According to optB88-vdW, SnHfSi2O7 (C2, no. 5) has a CBM effective mass of 1.15 m_0.
At the vdW-DF2 level, Na3Sr3P2Sb (P-62m) shows a CBM effective mass of 0.15 m_0.
According to PBEsol, Rb2ThAu2S4 (C2/m, no. 12) (remark: doubtful: this method may have relaxed the cell to another structure than the given one) has a CBM effective mass of 0.32 m_0.
At the PBEsol level, Cu2AlGaSe2Te2 (C2, no. 5) shows a CBM effective mass of 0.06 m_0.
According to PBEsol, Rb2NaRhI6 (P-3m1) (remark: doubtful) has a CBM effective mass of 0.74 m_0.
At the N12 level, Rb2I2BrCl (P-1, no. 2) (2 + 2 superlattice) shows a CBM effective mass of 0.91 m_0.
At the PBEsol level, Ge2HfO4 (P42/mbc) shows a CBM effective mass of 0.58 m_0.
According to OFR2, SrFe2O6 (P-31m, no. 162) (remark: not the ground state; doubtful) has a CBM effective mass of 1.50 m_0.
According to PBEsol, Li3AgIn2Cl6 (C2, no. 5) has a CBM effective mass of 0.59 m_0.
At the PBEsol level, Ca4P2HI (R-3m, no. 166) shows a CBM effective mass of 0.58 m_0.
According to HSE06, Ag2InBSe4 (I-4) has a CBM effective mass of 0.13 m_0.
At the r²SCAN+D3(BJ) level, CsRbLi2TiSe4 (P2, no. 3) shows a CBM effective mass of 1.84 m_0.
At the r2SCAN level, KHI2 (P6_3/mmc, no. 194) shows a CBM effective mass of 0.57 m_0.
At the PBEsol level, Cs2KCoH6 (Fm-3m, no. 225) shows a CBM effective mass of 1.08 m_0.
According to PBEsol, Ga2BAlN3P (Pm, no. 6) has a CBM effective mass of 0.24 m_0.
According to r2SCAN, Ca2AuP (Fm-3m, no. 225) has a CBM effective mass of 0.17 m_0.